Calculated properties

At the optB88-vdW//rev-vdW-DF2 level, Ni(CH2CHCH2)2 adsorbed on Al/Ni-terminated NiAl(110) precovered with 22.4 Ni per nm² (0.94 nm² cell) (remark: the same calculation in rev-vdW-DF2 missed its lab check on clean surfaces; the surface itself rearranges; the layer rearranges into a higher form than its reference, and a lower one may exist; an adsorbed state may be short-lived) shows an adsorption energy (negative values indicate binding) of -3.48 eV.
At the rev-vdW-DF2 level, Ir(MeCp)(cod) adsorbed on Ir(211) precovered with 5.5 H per nm² (1.82 nm² cell, cod: 1,5-cyclooctadiene) (remark: this method missed its lab check on clean surfaces; an adsorbate's ring lies on the surface, and has nearly left its metal) shows an adsorption energy (negative values indicate binding) of -3.09 eV.
At the RPBE-D3//r2SCAN+rVV10 level, W(CO)6 adsorbed on Si(111), with one Cl on each top Si atom (coverage 0.87 per nm², intact) (remark: not checked against measurements) shows an E_ads (negative for stable adsorption) of -0.31 eV.
At the RPBE//rev-vdW-DF2 level, CO-precovered Rh(111) (9.9 CO per nm²) with adsorbed N2 (1.01 nm² cell) (remark: the same calculation in rev-vdW-DF2 missed its lab check on clean surfaces) shows an adsorption energy (negative values indicate binding) of 0.47 eV and an adsorption energy penalty vs. the clean surface (positive = weaker binding) of 0.68 eV.
At the r2SCAN+rVV10//rev-vdW-DF2 level, chd adsorbed on Ru(0001) precovered with 2.0 CH2CHCHCH2 per nm² (1.02 nm² cell, chd: 1,3-cyclohexadiene) (remark: the same calculation in rev-vdW-DF2 missed its lab check on clean surfaces) shows an adsorption energy (negative values indicate binding) of -2.28 eV and an adsorption energy penalty vs. the clean surface (positive = weaker binding) of 0.61 eV.